Simulation summary

DFT (PBEsol) gives Ta2Mg2O7 (space group C2/m) (-0.5% [100] uniaxial strain) an energy at which optical absorption first reaches 10 per micrometre of 4.517 eV, a reflectance at 589 nm of 11.87 %, a n(589 nm) of 2.051, an imaginary part of the refractive index at 589 nm of 0.000, a n(193 nm) of 2.425 and an imaginary part of the refractive index at 193 nm of 0.728.
SCAN0 predicts that In6TeSe2S3 (space group P3m1) has an energy at which optical absorption first reaches 10 per micrometre of 3.727 eV, a reflectance at 589 nm of 21.98 %, a n(589 nm) of 2.761, an imaginary part of the refractive index at 589 nm of 0.100, a n(193 nm) of 2.398 and an imaginary part of the refractive index at 193 nm of 2.121.
In the lab, Kr (solid, Fm-3m) shows a refractive index of 1.367 (at 589 nm, 67 K). HLE16 predicts that Kr (space group Fm-3m) has an energy at which optical absorption first reaches 10 per micrometre of 10.34 eV, a reflectance at 589 nm of 1.721 %, a n(589 nm) of 1.302, an imaginary part of the refractive index at 589 nm of 0.000, a n(193 nm) of 1.357 and an imaginary part of the refractive index at 193 nm of 0.000.
DD-r2SCANH predicts that GaAlSe2 (space group P-6m2) (-3% biaxial strain in the (0001) plane) has an energy at which optical absorption first reaches 10 per micrometre of 3.941 eV, a reflectance at 589 nm of 20.30 %, a n(589 nm) of 2.640, an imaginary part of the refractive index at 589 nm of 0.000, a n(193 nm) of 2.670 and an imaginary part of the refractive index at 193 nm of 2.123.
HSE06 hybrid DFT gives CoRb3H6 (space group Fm-3m) (+2.4% (111) biaxial strain, out-of-plane dimension fixed) an energy at which optical absorption first reaches 10 per micrometre of 5.166 eV, a reflectance at 589 nm of 8.066 %, a n(589 nm) of 1.793, an imaginary part of the refractive index at 589 nm of 0.000, a n(193 nm) of 1.959 and an imaginary part of the refractive index at 193 nm of 1.220.
r2SCAN meta-GGA predicts that Cs2LiAlH6 (space group Fm-3m) has an energy at which optical absorption first reaches 10 per micrometre of 4.654 eV, a reflectance at 589 nm of 11.02 %, a n(589 nm) of 1.994, an imaginary part of the refractive index at 589 nm of 0.000, a n(193 nm) of 1.743 and an imaginary part of the refractive index at 193 nm of 1.708.
HSE06 hybrid DFT predicts that Hf3SnPb2O9 (space group Cmmm) (using the Pb2SnTi3O9 cell parameters) has an energy at which optical absorption first reaches 10 per micrometre of 4.063 eV, a reflectance at 589 nm of 18.77 %, a n(589 nm) of 2.529, an imaginary part of the refractive index at 589 nm of 0.000, a n(193 nm) of 2.597 and an imaginary part of the refractive index at 193 nm of 1.508.
DD-r2SCANH predicts that AlScGa4Y2N8 (space group Amm2) (-2% [001] uniaxial strain) has an energy at which optical absorption first reaches 10 per micrometre of 4.297 eV, a reflectance at 589 nm of 17.10 %, a n(589 nm) of 2.410, an imaginary part of the refractive index at 589 nm of 0.000, a n(193 nm) of 2.922 and an imaginary part of the refractive index at 193 nm of 1.547.
r2SCAN meta-GGA predicts that VSc2AsO8 (space group Amm2) (biaxially strained by +2.25% in the (001) plane) has an energy at which optical absorption first reaches 10 per micrometre of 4.066 eV, a reflectance at 589 nm of 12.65 %, a n(589 nm) of 2.104, an imaginary part of the refractive index at 589 nm of 0.000, a n(193 nm) of 2.111 and an imaginary part of the refractive index at 193 nm of 1.030.
evGW0@r2SCAN predicts that YMoN3 (space group Ama2) has an energy at which optical absorption first reaches 10 per micrometre of 3.020 eV, a reflectance at 589 nm of 24.00 %, a n(589 nm) of 2.921, an imaginary part of the refractive index at 589 nm of 0.000, a n(193 nm) of 2.482 and an imaginary part of the refractive index at 193 nm of 1.721.
B3PW91 predicts that Ti2La2O5Se2 (space group I4/mmm) has an energy at which optical absorption first reaches 10 per micrometre of 3.413 eV, a reflectance at 589 nm of 19.91 %, a n(589 nm) of 2.611, an imaginary part of the refractive index at 589 nm of 0.011, a n(193 nm) of 2.192 and an imaginary part of the refractive index at 193 nm of 1.825.
r2SCAN meta-GGA predicts that HgCd2MgS4 (space group I-42m) has an energy at which optical absorption first reaches 10 per micrometre of 2.982 eV, a reflectance at 589 nm of 19.86 %, a n(589 nm) of 2.581, an imaginary part of the refractive index at 589 nm of 0.241, a n(193 nm) of 2.419 and an imaginary part of the refractive index at 193 nm of 1.382.
N12-SX predicts that Bi2CuAuO2S2 (space group P-4m2) has an energy at which optical absorption first reaches 10 per micrometre of 2.086 eV, a reflectance at 589 nm of 35.48 %, a n(589 nm) of 3.874, an imaginary part of the refractive index at 589 nm of 0.509, a n(193 nm) of 2.498 and an imaginary part of the refractive index at 193 nm of 2.148.
CAM-B3LYP predicts that SnGeO4 (space group I-4) has an energy at which optical absorption first reaches 10 per micrometre of 8.117 eV, a reflectance at 589 nm of 3.938 %, a n(589 nm) of 1.495, an imaginary part of the refractive index at 589 nm of 0.000, a n(193 nm) of 1.627 and an imaginary part of the refractive index at 193 nm of 0.000.
HSEsol predicts that VTlBr6 (space group F-43m) has an energy at which optical absorption first reaches 10 per micrometre of 1.721 eV, a reflectance at 589 nm of 50.25 %, a n(589 nm) of 2.724, an imaginary part of the refractive index at 589 nm of 2.835, a n(193 nm) of 1.441 and an imaginary part of the refractive index at 193 nm of 1.383.
When HfO2 (phase not stated) is measured, the refractive index is 2.08 (at 480 nm). DFT (PBEsol) gives HfO2 (space group Pa-3) an energy at which optical absorption first reaches 10 per micrometre of 4.788 eV, a reflectance at 589 nm of 16.98 %, a n(589 nm) of 2.402, an imaginary part of the refractive index at 589 nm of 0.000 and a n(193 nm) of 2.142.
r2SCAN meta-GGA predicts that InMgF5 (space group Immm) has an energy at which optical absorption first reaches 10 per micrometre of 5.934 eV, a reflectance at 589 nm of 3.176 %, a n(589 nm) of 1.434, an imaginary part of the refractive index at 589 nm of 0.000, a n(193 nm) of 1.539 and an imaginary part of the refractive index at 193 nm of 0.241.
HSE12s gives PtHfS3Te (space group P3m1) (+1.5% [0001] uniaxial strain) an energy at which optical absorption first reaches 10 per micrometre of 1.868 eV, a reflectance at 589 nm of 42.99 %, a n(589 nm) of 4.249, an imaginary part of the refractive index at 589 nm of 1.504, a n(193 nm) of 2.740 and an imaginary part of the refractive index at 193 nm of 1.732.
r2SCAN meta-GGA predicts that Bi2SiN2O2 (space group P-3m1) has an energy at which optical absorption first reaches 10 per micrometre of 2.518 eV, a reflectance at 589 nm of 24.16 %, a n(589 nm) of 2.904, an imaginary part of the refractive index at 589 nm of 0.273, a n(193 nm) of 1.949 and an imaginary part of the refractive index at 193 nm of 1.847.
MN15-L gives Cd3MgSeTe3 (space group P3m1) an energy at which optical absorption first reaches 10 per micrometre of 2.792 eV, a reflectance at 589 nm of 23.91 %, a n(589 nm) of 2.906, an imaginary part of the refractive index at 589 nm of 0.147, a n(193 nm) of 1.754 and an imaginary part of the refractive index at 193 nm of 2.126.
DD-RSH-CAM gives Hf2TeSH2Br2 (space group Pm) an energy at which optical absorption first reaches 10 per micrometre of 2.866 eV, a reflectance at 589 nm of 23.63 %, a n(589 nm) of 2.892, an imaginary part of the refractive index at 589 nm of 0.000, a n(193 nm) of 2.273 and an imaginary part of the refractive index at 193 nm of 1.865.
DD-r2SCANH predicts that As4SnS8 (space group F-43m) (at 4.5 GPa) has an energy at which optical absorption first reaches 10 per micrometre of 2.171 eV, a reflectance at 589 nm of 38.86 %, a n(589 nm) of 4.286, an imaginary part of the refractive index at 589 nm of 0.309, a n(193 nm) of 1.511 and an imaginary part of the refractive index at 193 nm of 2.255.
HSE06 hybrid DFT predicts that MgHg2Zn3Se6 (space group Pmm2) has an energy at which optical absorption first reaches 10 per micrometre of 2.840 eV, a reflectance at 589 nm of 22.22 %, a n(589 nm) of 2.760, an imaginary part of the refractive index at 589 nm of 0.239, a n(193 nm) of 2.613 and an imaginary part of the refractive index at 193 nm of 1.699.
HSE06 hybrid DFT gives TiAl2BaO6 (space group R-3) (using the BaAl2HfO6 cell parameters) an energy at which optical absorption first reaches 10 per micrometre of 4.961 eV, a reflectance at 589 nm of 8.820 %, a n(589 nm) of 1.845, an imaginary part of the refractive index at 589 nm of 0.000, a n(193 nm) of 1.930 and an imaginary part of the refractive index at 193 nm of 0.418.
rSCAN gives Sn2CaTe3 (space group P-3m1) an energy at which optical absorption first reaches 10 per micrometre of 1.581 eV, a reflectance at 589 nm of 54.44 %, a n(589 nm) of 5.809, an imaginary part of the refractive index at 589 nm of 2.154, a n(193 nm) of 0.951 and an imaginary part of the refractive index at 193 nm of 1.507.
evGW@r2SCAN gives Ag2CaS2 (space group P-3m1) an energy at which optical absorption first reaches 10 per micrometre of 3.610 eV, a reflectance at 589 nm of 20.62 %, a n(589 nm) of 2.663, an imaginary part of the refractive index at 589 nm of 0.019, a n(193 nm) of 2.626 and an imaginary part of the refractive index at 193 nm of 1.520.
TASK gives AgH4WNO4 (space group I-4) an energy at which optical absorption first reaches 10 per micrometre of 5.224 eV, a reflectance at 589 nm of 6.063 %, a n(589 nm) of 1.653, an imaginary part of the refractive index at 589 nm of 0.000, a n(193 nm) of 2.021 and an imaginary part of the refractive index at 193 nm of 0.518.
M05 gives GaAlN2 (space group P-3m1) an energy at which optical absorption first reaches 10 per micrometre of 6.338 eV, a reflectance at 589 nm of 15.06 %, a n(589 nm) of 2.269, an imaginary part of the refractive index at 589 nm of 0.000, a n(193 nm) of 2.892 and an imaginary part of the refractive index at 193 nm of 0.171.
evGW0@r2SCAN predicts that Hg2GeS4 (space group I-42m) has an energy at which optical absorption first reaches 10 per micrometre of 3.161 eV, a reflectance at 589 nm of 21.57 %, a n(589 nm) of 2.734, an imaginary part of the refractive index at 589 nm of 0.007, a n(193 nm) of 2.362 and an imaginary part of the refractive index at 193 nm of 1.054.
In experiments on W2AlNaO8 (orthorhombic), the refractive index is 1.658 (at 589 nm, least principal value). HSE06 hybrid DFT gives W2AlNaO8 (space group P-3m1) an energy at which optical absorption first reaches 10 per micrometre of 6.452 eV, a reflectance at 589 nm of 8.246 %, a n(589 nm) of 1.806, an imaginary part of the refractive index at 589 nm of 0.000, a n(193 nm) of 2.715 and an imaginary part of the refractive index at 193 nm of 0.096.
In experiments on unstrained Ag3PO4 (cubic H2_1, P-43n), the refractive index is 1.975 (at 589 nm). HSE06 hybrid DFT gives Ag3PO4 (space group P-43n) (uniaxially strained by +1.6% along [001], zero transverse strain) an energy at which optical absorption first reaches 10 per micrometre of 5.137 eV, a reflectance at 589 nm of 8.588 %, a n(589 nm) of 1.829, an imaginary part of the refractive index at 589 nm of 0.008, a n(193 nm) of 2.149 and an imaginary part of the refractive index at 193 nm of 0.465.
HSE06 hybrid DFT gives Cu2BeGeS4 (space group Fmm2) an energy at which optical absorption first reaches 10 per micrometre of 3.311 eV, a reflectance at 589 nm of 20.50 %, a n(589 nm) of 2.652, an imaginary part of the refractive index at 589 nm of 0.081, a n(193 nm) of 2.785 and an imaginary part of the refractive index at 193 nm of 1.397.